DFT results

the conversion of adsorbed CCCHO and adsorbed oxygen into adsorbed CCCO and adsorbed OH on Ru(10-15) was studied in rev-vdW-DF2 (remark: not checked against measurements), where its reaction energy relative to isolated adsorbed species, without coadsorbate interactions equals 0.27 eV.